Al2O3 (R-3), (11-20) surface, 9.6 Å film
functional: r2SCAN+D4
remark: doubtful: it includes the strain energy of another functional's geometry
surface energy per unit area: 2.15 J/m^2
observed: Al2O3 (phase not stated): mean surface energy 0.905 J/m² (polycrystal)